crystal, symmetry, method, remark, energy relative to the composition-weighted average of BaCu₃O₄ and BaCd₃O₄ in their Cmmm forms [meV atom⁻¹]
Cu₂CdBaO₄, No. 65, r2SCAN+rVV10, doubtful: the cell and its end members may not have kept one structure, 94.54